Computed values

## near-interfacial O_i defect in an a-HfO₂/a-InGaZn₄O₇ stack, distance 0.3 Å into a-HfO₂ from interface 2, bonding: 1 O (q = +2), 1 Hf + 1 In + 1 Zn (q = -2)
HISS results
remark: one site in one model; a metastable level in HSE06; includes a wider rearrangement of the stack; the defect moves or rebonds away from this site; not converged with the cell's size; the same calculation in HSE06 missed its lab check
defect level (0/-1) above EV of a-InGaZn₄O₇: 2.86 eV